Simulation summary

Q: What does HSE06 on r²SCAN+rVV10 geometries give for wurtzite GaN with Ca on 8.33% of the cation sites and Ti on 8.33% of the cation sites ((0001) film at +2% biaxial strain, one quasi-random Ga40Ca4Ti4N48 cell, uniform polarization reversal through the layered hexagonal structure) (remark: not checked against measurements)?
A: The switching barrier E<sub>b</sub> is 371.5 meV per formula unit.

Task: estimate the LDA result for ZrO<sub>2</sub>:(Al,W) in the polar Pca2₁ phase, on 6.25% and 3.12% of cation sites respectively (stress-free, one quasi-random Zr29Al2WO64 cell, lowest unconstrained path found for polarization reversal in 32 formula units) (remark: not checked against measurements).
Answer: switching barrier E<sub>b</sub> 15.7 meV per formula unit

Q: What does r2SCAN give for wurtzite AlN with Mg on 37.5% of the cation sites and W on 12.5% of the cation sites (stress-free, one quasi-random Al24Mg18W6N48 cell, lowest unconstrained path found for polarization reversal in 48 formula units) (remark: not checked against measurements; a structure has almost no gap, so the k-mesh may be too coarse)?
A: The switching barrier E<sub>b</sub> is 43.7 meV per formula unit.

Task: estimate the PBEsol result for HfO<sub>2</sub>:(Mg,Mo) in the polar Pca2₁ phase, on 3.12% and 3.12% of cation sites respectively (stress-free, one quasi-random Hf30MgMoO64 cell, lowest unconstrained path found for polarization reversal in 32 formula units) (remark: not checked against measurements).
Answer: switching barrier E<sub>b</sub> 51.4 meV per formula unit

Q: What does PBEsol give for polar orthorhombic (Pca21) HfO<sub>2</sub> with Ba on 6.25% of the cation sites and compensating vacancies on 3.12% of the O sites ((001) film at -2% biaxial strain, one quasi-random Hf30Ba2O62 cell, uniform polarization reversal with oxygen crossing the cation planes, through Pbcm) (remark: not checked against measurements)?
A: The switching barrier E<sub>b</sub> is 126.0 meV per formula unit, the ΔE between final and initial polarization states, E<sub>final</sub> − E<sub>initial</sub>, with dopants kept on their original sites is 0.0 meV per formula unit and the P<sub>s</sub> along c (ΔP/2) is 59.7 μC/cm².

Task: estimate the r²SCAN+rVV10 result for ZrO<sub>2</sub>:(La,Nb) in the polar Pca2₁ phase, on 6.25% and 6.25% of cation sites respectively ((001) film at 0% biaxial strain, one quasi-random Zr28La2Nb2O64 cell, uniform polarization reversal with oxygen crossing the cation planes, through Pbcm) (remark: not checked against measurements).
Answer: switching barrier E<sub>b</sub> 120.6 meV per formula unit, ΔE between final and initial polarization states, E<sub>final</sub> − E<sub>initial</sub>, with dopants kept on their original sites 1.2 meV per formula unit and P<sub>s</sub> along c (ΔP/2) 67.8 μC/cm²

Q: What does PBEsol give for polar orthorhombic (Pca21) HfO<sub>2</sub> with Be on 3.12% of the cation sites and compensating vacancies on 1.56% of the O sites ((111) film at 0% biaxial strain, one quasi-random Hf31BeO63 cell, uniform polarization reversal through the tetragonal structure) (remark: not checked against measurements; the tetragonal structure is distorted)?
A: The switching barrier E<sub>b</sub> is 53.3 meV per formula unit, the ΔE between final and initial polarization states, E<sub>final</sub> − E<sub>initial</sub>, with dopants kept on their original sites is 4.4 meV per formula unit and the P<sub>s</sub> along c (ΔP/2) is 50.6 μC/cm².

Q: What does HSE06 on r²SCAN+rVV10 geometries give for Sr/Hf co-substituted wurtzite AlN with cation-site fractions of 12.5% Sr and 12.5% Hf (stress-free, one quasi-random Al36Sr6Hf6N48 cell, lowest unconstrained path found for polarization reversal in 48 formula units) (remark: not checked against measurements)?
A: The switching barrier E<sub>b</sub> is 40.2 meV per formula unit.

Q: What does LDA give for Mg/Ti co-substituted wurtzite AlN with cation-site fractions of 8.33% Mg and 8.33% Ti ((0001) film at +3% biaxial strain, one quasi-random Al40Mg4Ti4N48 cell, lowest unconstrained path found for polarization reversal in 48 formula units) (remark: not checked against measurements)?
A: The switching barrier E<sub>b</sub> is 64.7 meV per formula unit.

Task: estimate the r2SCAN result for Sr-doped wurtzite Zn<sub>0.67</sub>Mg<sub>0.33</sub>O with Sr on 16.7% of cation sites (stress-free, one quasi-random Zn24Mg16Sr8O48 cell, uniform polarization reversal through the layered hexagonal structure) (remark: not checked against measurements).
Answer: switching barrier E<sub>b</sub> 72.3 meV per formula unit, ΔE between final and initial polarization states, E<sub>final</sub> − E<sub>initial</sub>, with dopants kept on their original sites -5.5 meV per formula unit and P<sub>s</sub> along c (ΔP/2) 71.2 μC/cm²

Q: What does r2SCAN give for wurtzite ZnO with Be on 8.33% of the cation sites ((0001) film at 0% biaxial strain, one quasi-random Zn44Be4O48 cell, lowest unconstrained path found for polarization reversal in 48 formula units) (remark: not checked against measurements)?
A: The switching barrier E<sub>b</sub> is 58.1 meV per formula unit.

Q: What does r²SCAN+rVV10 give for polar orthorhombic (Pca21) Hf<sub>0.5</sub>Zr<sub>0.5</sub>O<sub>2</sub> with Sr on 3.12% of the cation sites and compensating vacancies on 1.56% of the O sites ((001) film at -3% biaxial strain, one quasi-random Zr16Hf15SrO63 cell, lowest unconstrained path found for polarization reversal in 32 formula units) (remark: not checked against measurements; the path passes a structure below both polar states)?
A: The switching barrier E<sub>b</sub> is 25.1 meV per formula unit.

Task: estimate the HSE06 on r²SCAN+rVV10 geometries result for polar orthorhombic (Pca21) ZrO<sub>2</sub> with La on 6.25% of the cation sites and compensating vacancies on 1.56% of the O sites ((001) film at 0% biaxial strain, one quasi-random Zr30La2O63 cell, uniform polarization reversal with the polar and spacer layers swapping roles) (remark: not checked against measurements).
Answer: switching barrier E<sub>b</sub> 30.4 meV per formula unit

Q: What does PBEsol give for In-doped wurtzite GaN with In on 16.7% of cation sites ((0001) film at -1% biaxial strain, one quasi-random Ga40In8N48 cell, uniform polarization reversal through the layered hexagonal structure) (remark: not checked against measurements)?
A: The switching barrier E<sub>b</sub> is 572.4 meV per formula unit, the ΔE between final and initial polarization states, E<sub>final</sub> − E<sub>initial</sub>, with dopants kept on their original sites is 0.1 meV per formula unit and the P<sub>s</sub> along c (ΔP/2) is 132.7 μC/cm².

Task: estimate the PBEsol result for HfO<sub>2</sub>:(La,Ta) in the polar Pca2₁ phase, on 6.25% and 6.25% of cation sites respectively ((001) film at 0% biaxial strain, one quasi-random Hf28La2Ta2O64 cell, uniform polarization reversal through the tetragonal structure) (remark: not checked against measurements; the tetragonal structure is distorted).
Answer: switching barrier E<sub>b</sub> 52.1 meV per formula unit, ΔE between final and initial polarization states, E<sub>final</sub> − E<sub>initial</sub>, with dopants kept on their original sites -6.0 meV per formula unit and P<sub>s</sub> along c (ΔP/2) 51.8 μC/cm²

Q: What does r²SCAN+rVV10 give for HfO<sub>2</sub>:(Sr,W) in the polar Pca2₁ phase, on 6.25% and 6.25% of cation sites respectively (stress-free, one quasi-random Hf28Sr2W2O64 cell, uniform polarization reversal through the tetragonal structure) (remark: not checked against measurements)?
A: The switching barrier E<sub>b</sub> is 35.6 meV per formula unit, the ΔE between final and initial polarization states, E<sub>final</sub> − E<sub>initial</sub>, with dopants kept on their original sites is -12.4 meV per formula unit and the P<sub>s</sub> along c (ΔP/2) is 51.8 μC/cm².

Task: estimate the r2SCAN result for polar orthorhombic (Pca21) HfO<sub>2</sub> with Er on 6.25% of the cation sites and compensating vacancies on 1.56% of the O sites ((111) film at 0% biaxial strain, one quasi-random Hf30Er2O63 cell, uniform polarization reversal with the polar and spacer layers swapping roles) (remark: not checked against measurements).
Answer: switching barrier E<sub>b</sub> 65.2 meV per formula unit, ΔE between final and initial polarization states, E<sub>final</sub> − E<sub>initial</sub>, with dopants kept on their original sites 14.7 meV per formula unit and P<sub>s</sub> along c (ΔP/2) 47.4 μC/cm²

Q: What does PBEsol give for polar orthorhombic (Pca21) Hf0.75Zr0.25O2 with Ba on 6.25% of the cation sites and compensating vacancies on 3.12% of the O sites (stress-free, one quasi-random Hf23Zr7Ba2O62 cell, uniform polarization reversal with oxygen crossing the cation planes, through Pbcm) (remark: not checked against measurements)?
A: The switching barrier E<sub>b</sub> is 130.1 meV per formula unit, the ΔE between final and initial polarization states, E<sub>final</sub> − E<sub>initial</sub>, with dopants kept on their original sites is -2.7 meV per formula unit and the P<sub>s</sub> along c (ΔP/2) is 61.0 μC/cm².

Q: What does LDA give for Mg/Ge co-substituted wurtzite AlN with cation-site fractions of 25% Mg and 25% Ge (stress-free, one quasi-random Al24Mg12Ge12N48 cell, lowest unconstrained path found for polarization reversal in 48 formula units) (remark: not checked against measurements)?
A: The switching barrier E<sub>b</sub> is 92.6 meV per formula unit.

Task: estimate the HSE06 on r²SCAN+rVV10 geometries result for HfO<sub>2</sub>:(Y,W) in the polar Pca2₁ phase, on 6.25% and 3.12% of cation sites respectively (stress-free, one quasi-random Hf29Y2WO64 cell, lowest unconstrained path found for polarization reversal in 32 formula units) (remark: not checked against measurements).
Answer: switching barrier E<sub>b</sub> 43.2 meV per formula unit

Q: What does r²SCAN+rVV10 give for polar orthorhombic (Pca21) HfO<sub>2</sub> with La on 6.25% of the cation sites and compensating vacancies on 1.56% of the O sites ((001) film at -3% biaxial strain, one quasi-random Hf30La2O63 cell, uniform polarization reversal with the polar and spacer layers swapping roles) (remark: not checked against measurements)?
A: The switching barrier E<sub>b</sub> is 89.8 meV per formula unit, the ΔE between final and initial polarization states, E<sub>final</sub> − E<sub>initial</sub>, with dopants kept on their original sites is 48.6 meV per formula unit and the P<sub>s</sub> along c (ΔP/2) is 58.9 μC/cm².

Q: What does r2SCAN give for polar orthorhombic (Pca21) ZrO<sub>2</sub> with Ga on 6.25% of the cation sites and compensating vacancies on 1.56% of the O sites ((111) film at 0% biaxial strain, one quasi-random Zr30Ga2O63 cell, uniform polarization reversal with oxygen crossing the cation planes, through Pbcm) (remark: not checked against measurements)?
A: The switching barrier E<sub>b</sub> is 140.5 meV per formula unit, the ΔE between final and initial polarization states, E<sub>final</sub> − E<sub>initial</sub>, with dopants kept on their original sites is 9.4 meV per formula unit and the P<sub>s</sub> along c (ΔP/2) is 73.1 μC/cm².

Task: estimate the HSE06 on r²SCAN+rVV10 geometries result for polar orthorhombic (Pca21) ZrO2 with Ce on 6.25% of the cation sites ((111) film at +1% biaxial strain, one quasi-random Zr30Ce2O64 cell, lowest unconstrained path found for polarization reversal in 32 formula units) (remark: not checked against measurements; its saddle is one of uniform reversal).
Answer: switching barrier E<sub>b</sub> 26.5 meV per formula unit

Q: What does HSE06 on r²SCAN+rVV10 geometries give for Ga/La co-substituted wurtzite AlN with cation-site fractions of 12.5% Ga and 12.5% La (stress-free, one quasi-random Al36Ga6La6N48 cell, lowest unconstrained path found for polarization reversal in 48 formula units) (remark: not checked against measurements)?
A: The switching barrier E<sub>b</sub> is 44.5 meV per formula unit.